Simulation summary

AsCdGaS [R3m, no. 160] was studied in BEEF-vdW (remark: doubtful: the gap is so narrow that the bands may be inverted), where its hole mass (harmonic mean over directions) equals 0.057 m_e. Within r2SCAN meta-GGA, AlAs<sub>4</sub>In<sub>4</sub>Sb [R3m, no. 160] is found to have a formation energy of -0.4 eV/atom. CaF<sub>6</sub>W [P312, no. 149] was studied in SCAN+rVV10, where its formation energy equals -3.0 eV/atom. Within DFT (PBEsol), Br<sub>3</sub>Cs<sub>5</sub>FH [Cm, no. 8] is found to have a shear modulus (Hill average) of 5.32 GPa, a Young's modulus (Hill average) of 13.68 GPa, a highest zone-centre vibration of the computed cell of 512.9 cm⁻¹, an energy of mixing from Cs5HF4 and Cs5HBr4 in the C2/m structure of 25.36 meV/atom, a Poisson's ratio (Hill average) of 0.284 and a longitudinal speed of sound in a polycrystal of 2.127 km/s. Within MACE-MPA-0 (machine-learned potential), MnRu<sub>2</sub>Sn [P4/mmm, no. 123] is found to have a volume of 15 Å³/atom. HfK<sub>2</sub>Se<sub>4</sub>Sn [P2/m, no. 10] was studied in mBEEF, where its volume equals 28 Å³/atom. At<sub>3</sub>Ga<sub>2</sub> [I4<sub>1</sub>/amd, no. 141] was studied in r2SCAN meta-GGA (remark: without LO-TO splitting), where its highest zone-center phonon equals 107 cm-1. Within PET-OMat-S (machine-learned potential), As<sub>4</sub>Ca<sub>2</sub>Ga<sub>2</sub>Sr [C2/m, no. 12] (remark: without LO-TO splitting) is found to have a highest zone-center phonon of 241 cm-1. Within DFT (PBEsol), AlCo<sub>2</sub>Ge<sub>2</sub> [P-3m1, no. 164] is found to have a lowest optical phonon at the zone centre (negative if imaginary) of 151.7 cm⁻¹. Within MS-PBEl, Cd<sub>2</sub>SeTe [P4/nmm, no. 129] is found to have a formation energy of -0.3 eV/atom. Within DFT (PBEsol), CdSn<sub>4</sub>Te<sub>5</sub> [I4/m, no. 87] (remark: without LO-TO splitting) is found to have a highest zone-center phonon of 110 cm-1. Co<sub>5</sub>Fe<sub>4</sub> [I4/mmm, no. 139] (cell parameters taken from Fe<sub>4</sub>Pd<sub>5</sub>) was studied in DFT (PBEsol), where its mean distance to the nearest neighbour equals 2.564 Å and its mean distance from the Co site to its 12 nearest neighbours equals 2.640 Å.